Calculated properties

1. InGaZnO₄ (amorphous, low density, 4.75 g/cm³), O atom (bonded to 1 In and 2 Ga at 1.81 to 2.14 Å), defect-free, quenched sample 3: LAK on r²SCAN geometries (remark: such values missed their lab check; a learned potential made the glass) quadrupole coupling C_Q of ¹⁷O 4.85 MHz